{"formula": "hydrogen-free a-SiOC containing 9 at.% carbon (Si42C10O64 cell)", "case": "reaction Si-C + HBr → Si-Br + H-C of one molecule with one Si-C bond, Si–C site (1.97 Å, chosen for a low product energy): attacked Si bonded to 3 O, 1 C, leaving C to 4 Si, angles 100°, 110°, 111° relative to the bond", "xc": "transition-state theory on r2SCAN+rVV10", "remark": "not checked against measurements; the glass is a bond-switching model; other bonds change too; may be several orders of magnitude too high; the highest of 2 saddles; a higher saddle may lie on the way; no tunnelling or back reaction", "log₁₀ of the elementary-step rate constant in s⁻¹ once the molecule has reached the bond, at 25 °C": -20.6, "log10 per-bond rate (s⁻¹, equilibrated with 1 bar of gas, 25 °C)": -20.9}
{"formula": "outward diffusion of hydrogen at the Mo/Si-terminated tetragonal MoSi2(110) surface", "case": "1.9 hydrogen atoms nm⁻², deeper (2.15–4.3 Å) to shallow (≤ 2.15 Å) subsurface site, each the most stable in its range, no quantum tunneling", "xc": "BEEF-vdW + harmonic transition-state theory on rescaled rev-vdW-DF2 geometries and vibrations", "remark": "not checked against measurements", "log10 of the rate coefficient in 1/s at 200 °C": 8.1, "log10 of the rate coefficient in 1/s at 300 °C": 9.0, "log10 of the rate coefficient in 1/s at 400 °C": 9.6}
{"formula": "outward diffusion of S at the Al-terminated γ-TiAl(110) surface", "case": "indices of the four-atom cell, 1.5 S atoms/nm², from its most stable site 2.15 to 5 Å deep to that up to 2.15 Å deep", "xc": "r2SCAN+rVV10 + harmonic transition-state theory on rescaled rev-vdW-DF2 geometries and vibrations", "remark": "not checked against measurements; the slab may have a lower magnetic state; metastable, as a structure with a displaced host atom lies lower", "log10 of the rate coefficient in 1/s at 200 °C": -6.6, "log10 of the rate coefficient in 1/s at 300 °C": -3.2, "log10 of the rate coefficient in 1/s at 400 °C": -0.8}
{"formula": "B out-diffusion at the Ru(10-11) surface", "case": "1.5 B atoms/nm², from the most stable subsurface site within 2.15 Å of the surface to the most stable surface site", "xc": "rev-vdW-DF2 + harmonic transition-state theory", "remark": "not checked against measurements; a host atom moved far off its site", "log10 of the rate coefficient in 1/s at 200 °C": 8.5, "log10 of the rate coefficient in 1/s at 300 °C": 9.3, "log10 of the rate coefficient in 1/s at 400 °C": 9.9}
{"formula": "hydrogenated amorphous silicon carbide (SiC:H) with 42% H (modelled as Si40C44H60)", "case": "reaction Si-Si + H2S → Si-SH + H-Si of one molecule with one Si-Si bond, at one 2.47 Å bond picked as typical, with the attacked Si bonded to 3 C and 1 Si, and the leaving Si to 3 C and 1 Si at angles of 101°, 110° and 119° to the bond", "xc": "transition-state theory on r2SCAN+rVV10", "remark": "not checked against measurements; the glass is a bond-switching model; may be several orders of magnitude too high; no tunnelling or back reaction", "log₁₀ of the elementary-step rate constant in s⁻¹ once the molecule has reached the bond, at 25 °C": 4.6, "log10 per-bond rate (s⁻¹, equilibrated with 1 bar of gas, 25 °C)": -40.8}
{"formula": "amorphous SiO2 containing one OH for every six silicon atoms (simulated as Si36O75H6)", "case": "reaction Si-OH + H2S → Si-SH + H2O of one molecule with one Si-OH bond, scissile bond 1.61 Å, one site picked for a low-lying TS, Si reaction center bound to 4 O, departing O bound to 1 H and 1 Si at 125° from the scissile bond", "xc": "transition-state theory on r2SCAN+rVV10", "remark": "not checked against measurements; the glass is a bond-switching model; may be several orders of magnitude too high; the highest of 2 saddles; no tunnelling or back reaction", "log₁₀ of the elementary-step rate constant in s⁻¹ once the molecule has reached the bond, at 25 °C": -15.2, "log10 per-bond rate (s⁻¹, equilibrated with 1 bar of gas, 25 °C)": -17.1}
{"formula": "outward diffusion of H at the Si/Ti-terminated TiSi(210) surface", "case": "axes b < c < a, 1.0 H atoms/nm², from its most stable site up to 2.15 Å deep to that on the surface, no tunneling", "xc": "RPBE + harmonic transition-state theory on rescaled rev-vdW-DF2 geometries and vibrations", "remark": "not checked against measurements", "log10 of the rate coefficient in 1/s at 200 °C": 8.9, "log10 of the rate coefficient in 1/s at 300 °C": 9.7, "log10 of the rate coefficient in 1/s at 400 °C": 10.2}
{"formula": "outward diffusion of B at the Si-terminated tetragonal WSi2(112) surface", "case": "1.2 B atoms/nm², from its most stable site 2.15 to 4.3 Å deep to that up to 2.15 Å deep", "xc": "BEEF-vdW + harmonic transition-state theory on rescaled rev-vdW-DF2 geometries and vibrations", "remark": "not checked against measurements; a lower route may have been missed; the saddle leads to a state with a displaced host atom", "log10 of the rate coefficient in 1/s at 200 °C": 3.0, "log10 of the rate coefficient in 1/s at 300 °C": 4.7, "log10 of the rate coefficient in 1/s at 400 °C": 6.0}
{"formula": "inward B diffusion at Rh(100)", "case": "B areal density 1.7 nm⁻², from the energetically preferred site in the top 2.15 Å to that 2.15–4.3 Å below the surface", "xc": "r2SCAN+rVV10 + harmonic transition-state theory on rescaled rev-vdW-DF2 geometries and vibrations", "remark": "not checked against measurements", "log10 of the rate coefficient in 1/s at 200 °C": -6.9, "log10 of the rate coefficient in 1/s at 300 °C": -3.4, "log10 of the rate coefficient in 1/s at 400 °C": -0.9}
{"formula": "N out-diffusion at the Cu(110) surface", "case": "1.8 N atoms/nm², from the most stable subsurface site within 2.15 Å of the surface to the most stable surface site", "xc": "r2SCAN+rVV10 + harmonic transition-state theory on rescaled rev-vdW-DF2 geometries and vibrations", "remark": "the same calculation in rev-vdW-DF2 missed its lab check; a host atom moved far off its site", "log10 of the rate coefficient in 1/s at 200 °C": 12.7, "log10 of the rate coefficient in 1/s at 300 °C": 12.8, "log10 of the rate coefficient in 1/s at 400 °C": 12.8}
{"formula": "outward transport of hydrogen atoms at the NiAl (100) facet terminated by aluminum", "case": "1.5 hydrogen atoms nm⁻², deeper (2.15–4.3 Å) to shallow (≤ 2.15 Å) subsurface site, each the most stable in its range, no quantum tunneling", "xc": "r2SCAN+rVV10 + harmonic transition-state theory on rescaled rev-vdW-DF2 geometries and vibrations", "remark": "not checked against measurements", "log10 of the rate coefficient in 1/s at 200 °C": 7.1, "log10 of the rate coefficient in 1/s at 300 °C": 8.1, "log10 of the rate coefficient in 1/s at 400 °C": 8.9}
{"formula": "F in-diffusion at Si/Ti-terminated Ti5Si3(0001)", "case": "weakest-bound atom of a 4.2 atoms/nm² F adlayer (2 per supercell), from its preferred adsorption site to its preferred subsurface site in the top 2.15 Å, others still adsorbed", "xc": "BEEF-vdW + harmonic transition-state theory on rescaled rev-vdW-DF2 geometries and vibrations", "remark": "not checked against measurements; the saddle leads to a state with another adatom moved", "log10 of the rate coefficient in 1/s at 200 °C": -5.0, "log10 of the rate coefficient in 1/s at 300 °C": -2.0, "log10 of the rate coefficient in 1/s at 400 °C": 0.2}
{"formula": "outward diffusion of O at the Co/Si-terminated CoSi2(110) surface", "case": "the most weakly bound atom of an adsorbed layer of 9.9 O atoms/nm² (8 per cell), with the others left on the surface, from its most stable site 2.15 to 4.3 Å deep to that up to 2.15 Å deep", "xc": "rev-vdW-DF2 + harmonic transition-state theory", "remark": "not checked against measurements", "log10 of the rate coefficient in 1/s at 200 °C": 6.5, "log10 of the rate coefficient in 1/s at 300 °C": 7.7, "log10 of the rate coefficient in 1/s at 400 °C": 8.4}
{"formula": "N out-diffusion at the Mo(111) surface", "case": "N adlayer at 9.7 at./nm² (5 at./cell), only the most weakly held atom starting below the surface, from its energetically preferred site within a depth of 2.15 Å to its preferred surface site", "xc": "r2SCAN+rVV10 + harmonic transition-state theory on rescaled rev-vdW-DF2 geometries and vibrations", "remark": "not checked against measurements; the layer reconstructs the surface, and other reconstructions may be lower; metastable, as a structure with one of the layer's atoms under the surface lies lower; a whole plane shifted sideways, so it may depend on the slab's size; rough, as the saddle is mainly a motion of other atoms; the saddle leads to a state with another adatom moved", "log10 of the rate coefficient in 1/s at 200 °C": -0.4, "log10 of the rate coefficient in 1/s at 300 °C": 1.9, "log10 of the rate coefficient in 1/s at 400 °C": 3.6}
{"formula": "outward diffusion of B at the ferromagnetic Ni(100) surface", "case": "1.8 B atoms/nm², from its most stable site up to 2.15 Å deep to that on the surface", "xc": "RPBE + harmonic transition-state theory on rescaled rev-vdW-DF2 geometries and vibrations", "remark": "not checked against measurements; a host atom moved far off its site", "log10 of the rate coefficient in 1/s at 200 °C": 7.0, "log10 of the rate coefficient in 1/s at 300 °C": 8.1, "log10 of the rate coefficient in 1/s at 400 °C": 8.8}
{"formula": "inward diffusion of O at the Pd(111) surface", "case": "the most weakly bound atom of an adsorbed layer of 5.0 O atoms/nm² (3 per cell), with the others left on the surface, from its most stable site on the surface to that up to 2.15 Å deep", "xc": "RPBE + harmonic transition-state theory on rescaled rev-vdW-DF2 geometries and vibrations", "remark": "not checked against measurements", "log10 of the rate coefficient in 1/s at 200 °C": 1.6, "log10 of the rate coefficient in 1/s at 300 °C": 3.6, "log10 of the rate coefficient in 1/s at 400 °C": 4.9}
{"formula": "outward diffusion of N at the Si-terminated C49-TiSi2(021) surface", "case": "axes a < c < b, 1.2 N atoms/nm², from its most stable site 2.37 to 4.73 Å deep to that up to 2.37 Å deep", "xc": "BEEF-vdW + harmonic transition-state theory on rescaled rev-vdW-DF2 geometries and vibrations", "remark": "not checked against measurements; the real surface would probably be partly covered by its own adatoms", "log10 of the rate coefficient in 1/s at 200 °C": 2.2, "log10 of the rate coefficient in 1/s at 300 °C": 4.1, "log10 of the rate coefficient in 1/s at 400 °C": 5.4}
{"formula": "Hf2Si2O5N2 with an amorphous structure", "case": "reaction Hf-O + NH3 → Hf-NH2 + H-O of one molecule with one Hf-O bond, local geometry of one site selected for a low transition state: Hf–O 2.02 Å, Hf–O–Hf 104°, 6 O nearest neighbours at the attacked Hf, 2 Hf at the leaving O", "xc": "transition-state theory on r2SCAN+rVV10", "remark": "not checked against measurements; a learned potential made the glass; other bonds change too; may be several orders of magnitude too high; the search is unsure in glasses with a metal; includes the molecule's move from another atom, where it may react more easily; rough, as the saddle's unstable mode wasn't resolved; no tunnelling or back reaction", "log₁₀ of the elementary-step rate constant in s⁻¹ once the molecule has reached the bond, at 25 °C": 8.5}
{"formula": "Nb2O5 with an amorphous structure", "case": "reaction Nb-O + HF → Nb-F + H-O of one molecule with one Nb-O bond, attack on Nb bonded to 6 O, cleaving one typical 1.9 Å bond to O that links 3 Nb, at 106° and 131° to that bond", "xc": "transition-state theory on r2SCAN+rVV10", "remark": "not checked against measurements; a learned potential made the glass; other bonds change too; may be several orders of magnitude too high; the search is unsure in glasses with a metal; includes the molecule's move from another atom, where it may react more easily; the attacked bond doesn't fully break; no tunnelling or back reaction", "log₁₀ of the elementary-step rate constant in s⁻¹ once the molecule has reached the bond, at 25 °C": 3.0}
{"formula": "F migration toward the Ni/Si-terminated (111) face of NiSi from just beneath it", "case": "axes b < a < c, weakest-bound atom of a 5.2 F atoms/nm² adlayer (4 per cell), rest left on the surface, from its most stable site within 2.15 Å below the surface to its most stable surface site", "xc": "BEEF-vdW + harmonic transition-state theory on rescaled rev-vdW-DF2 geometries and vibrations", "remark": "not checked against measurements; metastable, as a structure with another adatom moved lies lower; a whole plane shifted sideways, so it may depend on the slab's size; the saddle leads to a state with another adatom moved", "log10 of the rate coefficient in 1/s at 200 °C": 10.5, "log10 of the rate coefficient in 1/s at 300 °C": 10.9, "log10 of the rate coefficient in 1/s at 400 °C": 11.2}
{"formula": "Al3O3N with an amorphous structure", "case": "reaction Al-N + H2 → Al-H + H-N of one molecule with one Al-N bond, Al–N site (1.93 Å, chosen for a low product energy): attacked Al bonded to 2 O, 2 N, leaving N to 4 Al, angles 100°, 107°, 107° relative to the bond", "xc": "transition-state theory on r2SCAN+rVV10", "remark": "not checked against measurements; a learned potential made the glass; other bonds change too; the search is unsure in glasses with a metal; no tunnelling or back reaction", "log₁₀ of the elementary-step rate constant in s⁻¹ once the molecule has reached the bond, at 400 °C": 5.2, "log10 per-bond rate (s⁻¹, equilibrated with 1 bar of gas, 400 °C)": -12.2, "log₁₀ of the elementary-step rate constant in s⁻¹ once the molecule has reached the bond, at 900 °C": 8.6, "log10 per-bond rate (s⁻¹, equilibrated with 1 bar of gas, 900 °C)": -4.2}